Simulation summary

GeSe3TeZr (Cmc21, no. 36) was studied in r²SCAN+rVV10, where its average QTAIM charge of Zr equals 1.87 e, its average QTAIM charge of Ge equals 0.36 e, its average QTAIM charge of Te equals -0.39 e and its average QTAIM charge of Se equals -0.61 e. Within r²SCAN+rVV10, BrClS2Sc2 (Pmm2, no. 25) is found to have an average QTAIM charge of Sc of 1.91 e, an average QTAIM charge of S of -1.24 e, an average QTAIM charge of Br of -0.64 e and an average QTAIM charge of Cl of -0.70 e.